DFT results

Compound  Space group  System  Functional  Remark  Result
zinc blende Ga0.75Sc0.25N doped with 25% Al on the cation sites  -  no applied stress, one SQS realization with cell contents Ga24Sc12Al12N48  DFT (r2SCAN)  not checked against measurements  ΔE relative to wurtzite 58.6 meV per formula unit
α-quartz SiO2  #154  interstitial hydrogen neighboring hafnium substituting for silicon (H_i–Hf_Si), charge 0, spin 1/2, about C1 symmetry, nucleus: O with 2 Si at 1.61 Å, 2.46 Å from the atom with the most spin  hybrid DFT (HSE06)  this charge is never the stable one  smallest-magnitude principal value of the ¹⁷O hyperfine tensor -13.2 MHz; ¹⁷O A-tensor eigenvalue of intermediate magnitude -13.2 MHz; largest-magnitude principal value of the ¹⁷O hyperfine tensor -21.7 MHz; core-polarization contribution to the ¹⁷O isotropic hyperfine coupling constant 1.75 MHz
diamond cubic Si  Fd-3m  Ge on Si's site next to interstitial F, charge +1, atom: Si with 1 F at 1.75 Å, 2 Si at 2.32 Å and 1 Ge at 2.36 Å, 1.7 Å from the defect  HSE06 ΔSCF on r2SCAN geometries  such values missed their lab check; one k-point can split like atoms by about 0.3 eV; the frozen core may make Si's shifts 10 to 20% too large  Si 2p core-electron binding energy shift (ΔCEBE) relative to the pristine lattice 1.67 eV
dissociation of adsorbed CH3CHCHC into CH2CHCHC* and H* on Al-terminated θ-CuAl2(001)  -  -  harmonic transition-state theory on RPBE//rev-vdW-DF2  -  log10 of the forward rate constant in s⁻¹ at 200 °C 1.8; log10 of the forward rate constant in s⁻¹ at 300 °C 3.8; log10 of the forward rate constant in s⁻¹ at 400 °C 5.2; log10 of the reverse rate constant in s⁻¹ at 300 °C, per site at unit coverages 5.6
gas-phase ion-pair formation e⁻ + GaH2(SMe) → GaH2⁺ + SMe⁻ + e⁻  -  -  PBE0-D3(BJ)//ωB97X-D3(BJ)  not checked against measurements  thermodynamic energy threshold E_thr at 0 K 8.83 eV
Si dangling bond back-bonded to three Si atoms near the HfO2/Si(001) interface  -  0.7 Å deep in Si, interface 2, bottom Si(001)/HfO2 interface  hybrid DFT (HSE06)  one site in one model; this method failed its lab check  (0/-1) charge transition level above the Si VBM 0.05 eV
the gas-phase dissociation MoO2(NH2)⁺ → MoO(NH2)⁺ + O  -  -  ωB97M-V//ωB97X-D3(BJ)  not checked against measurements; unsure, as CCSD(T) disagrees  dissociation energy (T = 0 K) 5.36 eV
Ti2AlC  #194  molybdenum substituting for aluminum (Mo_Al)  optB86b-vdW on r2SCAN geometries  not checked against measurements  Mo impurity formation energy, referenced to bulk Mo and bulk Al 2.05 eV
wurtzite AlN(0001) film sandwiched between Al-terminated CoAl(001) electrodes under short-circuit conditions  -  single-domain film of 8 cation layers, abrupt interfaces, CsCl-type CoAl coherently strained to the film  PBEsol on r2SCAN+rVV10 geometries  the same calculation in HSE06 missed its lab check  electron barrier height for polarization directed away from the interface 1.37 eV; n-type Schottky barrier with polarisation pointing towards the interface 2.41 eV; hole Schottky barrier height with polarization pointing away from the interface 2.88 eV; hole injection barrier at the electrode to which the polarization points 1.84 eV
rocksalt AlN with O on 12.5% of the anion sites and compensating vacancies on 4.17% of the cation sites  -  fully relaxed Al46N42O6 supercell  HSE06 on r2SCAN+rVV10 geometries  not checked against measurements  highest occupied level relative to that of the wurtzite phase, aligned at the anions -0.22 eV; CBO with respect to the wurtzite phase (anion-aligned, positive if higher than in wurtzite) 1.34 eV
Mg at the Σ17 (410)[001] symmetric tilt grain boundary in fcc Cu  -  substituting for Cu, 1.26 solute atoms per nm²  r2SCAN + Landauer transport  this method missed its lab check on pure metals' clean boundaries; may not be converged  solute contribution to the specific grain boundary resistance 0.002 fΩ m²; resistance-area product 0.131 fΩ m²; mean reflection coefficient for electrons 13.0 %; Landauer conductance divided by cross-sectional area 0.9881 ×10¹⁵ S/m²
h-BN  P63/mmc  Cl on N's site  r2SCAN+rVV10 with HSE06 band edges  an unsure finite-size correction; a charge may not be stable; the host's gap may be too narrow  trap level Et − Ev (2+/+) 1.91 eV; trap depth Ec − Et (2+/+) 3.60 eV
amorphous SiOC (9 at.% C, no H, modeled as Si42C10O64)  -  reaction Si-C + HF → Si-F + H-C of one molecule with one Si-C bond, at one 1.97 Å bond picked for a low transition state, with the attacked Si bonded to 2 O and 2 C, and the leaving C to 4 Si at angles of 84°, 104° and 129° to the bond, before the molecule comes  r2SCAN+rVV10  the glass is a bond-switching model  partial charge of the attacked silicon from Bader analysis 3.02 e; partial charge (Bader) on the leaving C -2.68 e
bare C54-TiSi2(001) slab  -  reaction [C4H9S]* + HfCl4 → Cl* + [C4H9S]HfCl3 at a full inhibitor layer of butanethiol (bound by BuSH → C4H9S* + H*; 5.1 per nm²), less one molecule per cell,, 1.57 nm² supercell  r2SCAN+rVV10  not checked against measurements; from a constrained structure, not a true saddle; the products lie above the transition state; the slab has a lower form; the top may be a constrained point on the way into the layer  TS energy relative to separated reactants -0.14 eV
amorphous InGaZnO4  -  O atom (bonded to 1 In, 1 Ga and 1 Zn; 3.47 Å from the defect) at an O vacancy holding one H (charge -1; as H on metal; the missing O was bonded to 3 In and 1 Ga; nearest metals Ga at 2.0 Å, Ga at 2.2 Å, In at 2.3 Å, In at 2.3 Å and In at 2.9 Å)  DFT (r2SCAN)  not checked against measurements; a learned potential made the glass; metals trap two of the electrons, and in HSE06 such forms are almost never as stable as charge +1; includes a lasting rearrangement of the glass; without the cell's charged background, about 0.2 eV higher per unit of positive charge; with the core hole its sign may differ  initial-state contribution to the O 1s binding energy shift from the average over O atoms in the defect-free film -0.69 eV; initial-state oxygen 1s core-electron binding energy minus that of the same atom without the defect 0.33 eV
decomposition of surface-bound BH3 to surface-bound BH2 and H on Mo(110) with 23.2 coadsorbed B atoms per nm²  -  surface cell area 1.12 nm²  r2SCAN+rVV10//rev-vdW-DF2  the same calculation in rev-vdW-DF2 missed its lab check on clean surfaces' barriers; an adsorbed state may be short-lived  reverse reaction barrier with respect to separately adsorbed products 0.49 eV